Simulation summary

triclinic Sn3SbBi3 in P-1, #2, substitutional aluminum on the tin site (site 2 of 3), dopant: Al, 16.7% by TM => D(E) averaged from about 0.4 eV below to about 0.4 eV above E_F 0.540 states/eV per atom
monoclinic titanium mercury bromide (Ti2HgBr4) in C2/m, #12, (010)-oriented surface, 3.4 Å thick film by MS0 => EA 2.96 eV
tetragonal Ti4Fe intermetallic in I4/m, #87, (100)-oriented surface, 7.1 Å thick film by LDA (remark: doubtful: it includes the strain energy of another functional's geometry) => surface energy per unit area 2.51 J m-2
tetragonal WCr intermetallic in P4/nmm, #129, (001)-oriented surface, 18.0 Å thick film by HSE06 => computed bandgap 0.00 eV